Formula  Symmetry  Method  Remark  Energy of mixing from Cu2O and Ag2O in the Cmcm structure [meV/atom]
CuAg3O2  C2/m  HSEsol  doubtful: the cell and its end members may not have kept one structure  -36.19
orthorhombic AgCuO  Cmcm  PET-OMat-S (machine-learned potential)  doubtful: the cell and its end members may not have kept one structure  -72.86